Calculated properties

With hybrid DFT (HSE06), we obtain for Hf-site Lu paired with Hf-site Lu (LuHf–LuHf) in m-hafnium(IV) oxide (net spin 1 μB at charge -1 and 0 μB at charge -2, in a metastable form at charge -1) (remark: one charge is never the lowest (negative U); the pair isn't bound at some charges) a total mass-weighted distortion ΔQ (-1/-2) of 3.40 amu^½ Å and a largest atomic displacement between the -1 and -2 charge states of 0.16 Å. With hybrid DFT (HSE06), we obtain for H interstitial close to the Ge(001)/Al2O3 interface (4.6 Å into the amorphous Al2O3 from interface 1, the upper (001) face of Ge against Al2O3, bonded to 1 O at charge +1, bonded to 2 Al at charge -1) (remark: one site in one model; one charge is only metastable; includes a wider rearrangement of the stack; this method missed its lab check; includes rebonding) a mass-weighted distortion ΔQ (+1/-1) of 12.4 amu^½ Å. With HISS, we obtain for interstitial N in zinc-blende GaAs in F-43m (net spin 0 μB at charge +1 and 1 μB at charge 0, in a metastable form at charge +1) a total mass-weighted distortion ΔQ (+1/0) of 1.27 amu^½ Å and a largest atomic displacement between the +1 and 0 charge states of 0.05 Å. With HISS, we obtain for Ga-site Be paired with Ga-site Ca (BeGa–CaGa) in wurtzite gallium mononitride (net spin 0 μB at charge 0 and 1 μB at charge -1) a total mass-weighted distortion ΔQ (0/-1) of 5.34 amu^½ Å and a largest atomic displacement between the 0 and -1 charge states of 0.80 Å.